Computed values

Q: What does TASK give for a free-standing 2D crystal of scandium oxide bromide?
A: The conduction band minimum below the vacuum level is 3.39 eV.

Measurements on SnS (Pnma) find an electron affinity of 3.65 eV (single crystal, 300 K, XPS and IPES).
Q: What does r2SCAN give for the (001) stannous sulfide surface (P4/nmm) (11.8 Å film)?
A: The conduction band minimum below the vacuum level is 3.41 eV.

Task: estimate the HISS result for the (110) magnesium boronitride surface (P4/mmm) (4.4 Å film).
Answer: conduction band minimum below the vacuum level 2.57 eV

Q: What does r2SCAN give for the (010) AgTeI surface (C2/m) (4.2 Å film)?
A: The conduction band minimum below the vacuum level is 4.99 eV.

In the lab, AgBr (Fm-3m) shows an electron affinity of 3.5 eV (p-type).
Task: estimate the PBEsol result for the (001) rock-salt silver monobromide surface (14.2 Å film).
Answer: conduction band minimum below the vacuum level 4.60 eV

Task: estimate the PBEsol result for the (100) ordered InP₀.₅As₀.₅ surface (Pca2₁) (3.6 Å film).
Answer: conduction band minimum below the vacuum level 3.72 eV

Q: What does PBEsol+SOC give for the (110) surface of UTi2O6 (C2/m) (6.8 Å film)?
A: The conduction band minimum below the vacuum level is 3.98 eV.

Q: What does HSE06 give for the (100) ordered GaAs₀.₈Sb₀.₂ surface (I4̄) (9.1 Å film)?
A: The conduction band minimum below the vacuum level is 3.48 eV.